At the r2SCAN level, amorphous SiBCN with 8% H and one added Ni atom (q = +2, average of the lowest-energy sites of the cells) (remark: this method missed its lab check; the glass is a bond-switching model; the guest binds to a flaw of the glass in some cells; an electronic state is unsure) shows a nearest-neighbor distance of Ni of 1.92 Å.

At the r2SCAN level, a single interstitial Ni atom in a-ZrO₂ (q = +2, average of the lowest-energy sites of the cells) (remark: this method missed its lab check; a learned potential made the glass) shows a nearest-neighbor distance of Ni of 1.98 Å.